Computed values

With HSE, we obtain for tetragonal AgCu2PS4 [I-42m, tetragonal] a calculated E_gap of 2.54 eV.
Calculations on rhombohedral Ba2Pd6InSi [R-3m, rhombohedral] with r²SCAN yield an electric field gradient (EFG) Vzz at barium nuclei of -2.67 ×10²¹ V/m², an EFG asymmetry parameter η at the Ba site of 0.00, an absolute value of eQV_zz/h at the barium nucleus of 15.2 MHz, a max. NQR freq. (Ba) of 7.60 MHz, an electric field gradient (EFG) Vzz at palladium nuclei of 8.99 ×10²¹ V/m² and an EFG asymmetry parameter η at the Pd site of 0.79.